Calculated properties

| Formula | Space group | Case | Functional | Remark | Result |
|---|---|---|---|---|---|
| LaSnPb2 | P4/mmm | - | GGA-PBEsol | doubtful: the average over energy may be far from the value at the Fermi level itself, and can even change the other way | density of states within about 0.4 eV of the Fermi level 0.624 states/eV per atom |
| rocksalt YAs | - | Ge_As, 1/16 substitution | r²SCAN | - | density of states within about 0.4 eV of the Fermi level 0.187 states/eV per atom |
| Al4 Ir1 Pt2 | Cm | - | LDA | - | density of states within about 0.4 eV of the Fermi level 0.420 states/eV per atom |
| C1 Ge1 Si2 | P4̄m2 | - | MS2 | - | density of states within about 0.4 eV of the Fermi level 0.136 states/eV per atom |
| CuPt-ordered GaAs₀.₅Sb₀.₅ | R3m | Ge_As, 1/7 substitution | PBE+D3 | - | density of states within about 0.4 eV of the Fermi level 0.130 states/eV per atom |
| Pb2 Pd1 | I4/mcm | - | GGA-PBEsol | - | density of states within about 0.4 eV of the Fermi level 0.458 states/eV per atom |
| Cr1 Hf4 N5 | I4/m | P_N (next to 2 Cr and 4 Hf), 1/15 substitution | GGA-PBEsol | - | density of states within about 0.4 eV of the Fermi level 0.375 states/eV per atom; spin polarisation near the Fermi level 12.99 %; net spin moment of the cell 6.175 μB; largest spin moment on one atom 2.204 μB |
| Cu2 F5 Li1 | Cmcm | - | revPBE | - | density of states within about 0.4 eV of the Fermi level 0.346 states/eV per atom; spin polarisation near the Fermi level -80.99 %; largest spin moment on one atom 0.710 μB |
| ordered In₀.₅Ga₀.₅Sb | R3m | Pb_Ga (site 1 of 2), dopant: Pb, 25% | GGA-PBE | - | density of states within about 0.4 eV of the Fermi level 0.205 states/eV per atom |
| Nb1 S2 Se2 W1 | P6̄m2 | P_S, dopant: P, 12.5% | GFN1-xTB (tight binding) | - | density of states within about 0.4 eV of the Fermi level 0.659 states/eV per atom |
| C1 Mo1 W1 | P2₁2₁2 | - | vdW-DF-cx | - | density of states within about 0.4 eV of the Fermi level 0.532 states/eV per atom |
| R8 Ge | R-3 | Al substituting for Ge (site 1 of 2), 1 in 32 | GFN1-xTB (tight binding) | - | density of states within about 0.4 eV of the Fermi level 0.222 states/eV per atom |